Computed values

Formula  Theory  Remark  Conduction-band offset (CuInSe2 minus CuAlTe2) [eV]
I-42d CuInSe2(110) on I-42d CuAlTe2(110)  r²SCAN+rVV10 with HSE06 band edges  this method missed its lab check  -1.56